Calculated properties

CaAlSiO4(OH) [P212121] / r2SCAN / powder SHG coefficient: 0.05 pm/V / max. d_SHG (all polarizations parallel): 0.07 pm/V / Miller's delta: 0.006 pm/V
Ta4Ir5Sb5 [I-4] / r2SCAN / powder SHG coefficient: 1.85 pm/V / max. d_SHG (all polarizations parallel): 2.52 pm/V
K2ZnSi2O6 [C2221] / r2SCAN / powder SHG coefficient: 0.05 pm/V / max. d_SHG (all polarizations parallel): 0.06 pm/V / Miller's delta: 0.012 pm/V